Calculated properties

Calculations on a Sb vacancy (VSb) in Ba4TiSb4 (P42/nmc) (in the growth that favours it most) with r²SCAN+rVV10 with HSE06 band edges yield a defect formation energy with EF halfway between the VBM and CBM of 2.63 eV.